Q: What does scalar-relativistic r²SCAN give for an isolated pair of neutral B and S atoms (lowest electronic state found, positive if the S end is positive)?
A: The μ at 0.7 Å separation is -1.26 D, the μ at 0.8 Å separation is 1.70 D, the μ at 0.9 Å separation is 1.23 D, the μ at 1 Å separation is 0.88 D, the μ at 1.1 Å separation is 0.62 D and the μ at 1.2 Å separation is 0.36 D.

Q: What does ωB97X-D3(BJ) give for gaseous Co(HCOO)Cp?
A: The permanent electric dipole moment (μ) is 0.90 D.

Q: What does PBE0-D3(BJ) give for gaseous SnMe2Cl2?
A: The magnitude of the dipole moment is 3.83 D, the E_HOMO is -8.33 eV, the computed ε_LUMO − ε_HOMO is 7.32 eV, the vibrational zero-point energy is 196.0 kJ/mol, the S⦵(298 K) is 399 J/(mol K) and the strongest infrared absorption peak, harmonic wavenumber is 364 cm⁻¹.

Task: estimate the scalar-relativistic r²SCAN result for an isolated pair of neutral Se and Lu atoms (lowest electronic state found, positive if the Lu end is positive).
Answer: μ at 1.4 Å separation -0.48 D, μ at 1.5 Å separation 0.51 D, μ at 1.6 Å separation 1.88 D, μ at 1.8 Å separation 3.66 D, μ at 2 Å separation 4.77 D and μ at 2.2 Å separation 5.69 D

Q: What does ωB97M-V without VV10//ωB97X-D3(BJ) give for gaseous Ir(OMe) (name: methoxoiridium)?
A: The magnitude of the dipole moment is 1.56 D.

Task: estimate the PBE0-D3(BJ) result for gaseous ZnCpCl.
Answer: magnitude of the dipole moment 3.02 D, E_HOMO -7.20 eV, computed ε_LUMO − ε_HOMO 6.37 eV, vibrational zero-point energy 221.9 kJ/mol, S⦵(298 K) 346 J/(mol K) and strongest infrared absorption peak, harmonic wavenumber 817 cm⁻¹

Task: estimate the scalar-relativistic r²SCAN result for an isolated pair of neutral Ga and Lu atoms (lowest electronic state found, positive if the Lu end is positive).
Answer: μ at 1.4 Å separation 6.37 D, μ at 1.5 Å separation 2.74 D, μ at 1.6 Å separation 2.67 D, μ at 1.8 Å separation 2.72 D, μ at 2 Å separation 0.92 D and μ at 2.2 Å separation 1.46 D

Task: estimate the ωB97M-V without VV10//ωB97X-D3(BJ) result for gaseous HfCl(NMe2)3 (name: chlorotris(dimethylamido)hafnium).
Answer: magnitude of the dipole moment 2.95 D